Simulation summary

compound & symmetry & functional & ΔH$_f$ [eV per atom] \\
\hline
AgCu$_4$NiSn$_2$ & Pmm2 & r2SCAN & 0.04 \\